compound  symmetry  method  average atomic basin volume of lanthanum from Bader analysis [Å3]  average atomic basin volume of selenium from Bader analysis [Å3]  average atomic basin volume of oxygen from Bader analysis [Å3]
La(SeO3)2  C2/c  DFT (r2SCAN)  18.4  14.3  14.9